crystal & space group & system & method & remark & result \\
\hline
rhombohedral NiAgAsBr & R3m, no. 160 & under 4.5 GPa & r2SCAN meta-GGA & - & electronic DOS in a window of about ±0.2 eV centered on the Fermi energy 0.620 states/eV per atom; average electron speed at the Fermi level 3.404 10⁵ m/s \\
1T-tantalum(IV) selenide & - & biaxial ε_∥ = -1%, (0001) plane & DFT-LDA & - & electronic DOS in a window of about ±0.2 eV centered on the Fermi energy 0.472 states/eV per atom; average electron speed at the Fermi level 6.017 10⁵ m/s \\
α-tin(II) oxide & - & -3.6% biaxial strain in (001), no Poisson relaxation & PBE+D3 & - & electronic DOS in a window of about ±0.2 eV centered on the Fermi energy 0.070 states/eV per atom; strain energy per atom 26.11 meV per atom; average in-plane stress (tensile positive) -6.698 GPa \\
Mn3Co3Sn2 & P-4m2 & - & WC & - & electronic DOS in a window of about ±0.2 eV centered on the Fermi energy 1.132 states/eV per atom; spin polarisation of the electronic states near the Fermi level -51.10 %; largest on-site spin moment 2.928 Bohr magnetons \\
RuCoSi4 & P4/mmm & - & DFT (PBE) & - & electronic DOS in a window of about ±0.2 eV centered on the Fermi energy 0.440 states/eV per atom; G_H 56.39 GPa; Hill Young's modulus E_H 152.3 GPa; C11 229.7 GPa; C12 110.8 GPa; C13 159.3 GPa \\
Pt3In5Al & P3m1 & -1.5% uniaxial strain along [0001], other dimensions held & DFT (PBEsol) & - & electronic DOS in a window of about ±0.2 eV centered on the Fermi energy 0.378 states/eV per atom; uniaxial stress (tension positive) -2.466 GPa \\
hexagonal InAg & P-6m2, no. 187 & uniaxial strain ∥ [11-20]: +2% & PBE+D3(BJ) & - & electronic DOS in a window of about ±0.2 eV centered on the Fermi energy 0.294 states/eV per atom; strain energy per atom 0.946 meV per atom; uniaxial stress (tension positive) 0.744 GPa \\
L12 MgAg3 & Pm-3m & +1.5% biaxial strain in the (001) plane, other dimensions held & DFT (PBEsol) & - & electronic DOS in a window of about ±0.2 eV centered on the Fermi energy 0.289 states/eV per atom; average electron speed at the Fermi level 12.51 10⁵ m/s; strain energy per atom 4.836 meV per atom; average in-plane stress (tensile positive) 2.907 GPa \\
CuPt-ordered Ga2AsSb & R3m, no. 160 & - & rSCAN & doubtful & electronic DOS in a window of about ±0.2 eV centered on the Fermi energy 0.015 states/eV per atom \\
CdPbS2 & P4/mmm & on the lattice of MgPbS2 & DFT (PBE) & - & electronic DOS in a window of about ±0.2 eV centered on the Fermi energy 0.131 states/eV per atom \\
monoclinic GeSi4C5 & Cm, no. 8 & +4.5% biaxial strain in (100), no Poisson relaxation & r2SCAN meta-GGA & - & electronic DOS in a window of about ±0.2 eV centered on the Fermi energy 0.078 states/eV per atom; average in-plane stress (tensile positive) 15.35 GPa \\
rhombohedral GeSi3C6 & R3m, no. 160 & under 1 GPa & WC & doubtful & electronic DOS in a window of about ±0.2 eV centered on the Fermi energy 0.174 states/eV per atom \\
rhombohedral HAsTe3 & R-3, no. 148 & - & r2SCAN meta-GGA & - & electronic DOS in a window of about ±0.2 eV centered on the Fermi energy 0.461 states/eV per atom \\
L11 CuPt & - & biaxial ε_∥ = +1%, (0001) plane & MS2 & - & electronic DOS in a window of about ±0.2 eV centered on the Fermi energy 0.481 states/eV per atom; average electron speed at the Fermi level 6.722 10⁵ m/s \\
monoclinic Pb2FeTaSi2 & C2/m, no. 12 & - & WC & - & electronic DOS in a window of about ±0.2 eV centered on the Fermi energy 0.590 states/eV per atom; spin polarisation of the electronic states near the Fermi level -24.05 %; largest on-site spin moment 2.448 Bohr magnetons \\
PtZnGe2 & P-3m1 & on the lattice of PtZnSn2 & DFT (PBEsol) & - & electronic DOS in a window of about ±0.2 eV centered on the Fermi energy 0.482 states/eV per atom; average electron speed at the Fermi level 6.403 10⁵ m/s \\